Simulation summary

According to LDA, trigonal CaScCu2Ge2 (space group No. 164) (remark: doubtful: it includes the strain energy of another functional's geometry) has a ΔHf of -0.60 eV atom⁻¹.
At the BEEF-vdW level, tetragonal Sc5GeTe4 (space group No. 87) (remark: doubtful: it includes the strain energy of another functional's geometry) shows a ΔHf of -1.06 eV atom⁻¹.
At the PET-OMat-S (machine-learned potential) level, triclinic Mn2FePtNi6Pd2 (space group No. 1) shows a ΔHf of -0.13 eV atom⁻¹.
At the vdW-DF3-opt2 level, tetragonal Ba2Au4AlGe3 (space group No. 115) (remark: doubtful: it includes the strain energy of another functional's geometry) shows a ΔHf of -0.56 eV atom⁻¹.
According to PBEsol, orthorhombic Ca3Ir2Zn3 (space group No. 63) has a ΔHf of -0.33 eV atom⁻¹.
At the rev-vdW-DF2 level, monoclinic ordered Sb2Se1.5Te1.5 (space group No. 8) shows a ΔHf of -0.21 eV atom⁻¹.
According to HSE06, Sr8SiGe3O16 (space group P1) has a ΔHf of -2.76 eV atom⁻¹.
According to r²SCAN+D3(BJ), orthorhombic BaCaAl4Se4Te4 (space group No. 21) (remark: doubtful: it includes the strain energy of another functional's geometry) has a ΔHf of -1.19 eV atom⁻¹.
At the LDA level, orthorhombic Ti2TaMoS8 (space group No. 44) (remark: doubtful: it includes the strain energy of another functional's geometry) shows a ΔHf of -1.33 eV atom⁻¹.
At the optB88-vdW level, Sc2Pt4AlGe (space group Amm2) (remark: doubtful: it includes the strain energy of another functional's geometry) shows a ΔHf of -1.08 eV atom⁻¹.
At the optB88-vdW level, monoclinic La3Al4Sn2 (space group No. 12) (remark: doubtful: it includes the strain energy of another functional's geometry) shows a ΔHf of -0.58 eV atom⁻¹.
According to r2SCAN, NiNb2S4TeSe (space group P-1) (remark: doubtful: it includes the strain energy of another functional's geometry) has a ΔHf of -0.86 eV atom⁻¹.
At the r²SCAN+SOC level, tetragonal Zr2Pt2AlBi (space group No. 122) (remark: doubtful: it includes the strain energy of another functional's geometry) shows a ΔHf of -1.01 eV atom⁻¹.
According to SevenNet-l3i5 (machine-learned potential), tetragonal Co4Cu (space group No. 87) has a ΔHf of 0.07 eV atom⁻¹.
According to MS0, monoclinic Ga3AlN2As2 (space group No. 8) (remark: doubtful: it includes the strain energy of another functional's geometry) has a ΔHf of -0.23 eV atom⁻¹.
At the PET-MAD-S 1.6 (machine-learned potential) level, tetragonal BaMgAg2In (space group No. 119) shows a ΔHf of -0.32 eV atom⁻¹.